First-principles data

| crystal | symmetry | theory | density of states at the Fermi energy [per eV per atom] |
|---|---|---|---|
| tetragonal ZnPdNbTi | P4mm | r2SCAN | 0.75 |
| monoclinic Ni2TaTe2S | P2_1/m | r²SCAN+rVV10 | 0.51 |
| orthorhombic Cu4RbCl7 | Pmn2_1 | r²SCAN+U+rVV10 | 0.14 |
| Ba2Ag3In5 | Ibam | r2SCAN | 0.50 |
| tetragonal Pt9RuMn2 | P4/mmm | r2SCAN | 0.67 |
| monoclinic Al3Mg9Ca | C2/m | r2SCAN | 0.40 |
| orthorhombic Cu4Ge | Imma | r2SCAN | 0.29 |
| monoclinic Tl2Po5 | C2/m | r²SCAN+rVV10 | 0.40 |
| monoclinic Al2Ga9Ag | C2/m | r2SCAN | 0.34 |
| SrCaAg3 | Cmcm | r2SCAN | 0.47 |
| orthorhombic Zr2P3O12 | Pbcn | r2SCAN | 0.44 |
| Ca6Zn5Ge | Cmmm | r2SCAN | 0.46 |
| CrFeB | C2/m | r2SCAN | 0.51 |
| TaMn2Ni9 | P4/mmm | r2SCAN | 0.50 |
| ScAu6Zn8 | R-3 | r2SCAN | 0.30 |
| LaRhPdSbAs | P4/nmm | r2SCAN | 0.39 |